## clean (110) surface of AlAs, reaction H2S(g) → SH* + H* (dissociative adsorption; SH goes to the Al atom and H to the As atom) at two bonded surface atoms (bare Al and bare As), simulation cell of area 1.36 nm²
r²SCAN+rVV10 results
saddle-point distance R(S···Al) of the bond formed in the reaction: 2.32 Å
saddle-point distance R(H···As) of the bond formed in the reaction: 1.71 Å
TS bond length of the scissile S-H bond: 1.86 Å
lower bound on the imaginary barrier frequency ω‡: 775 1/cm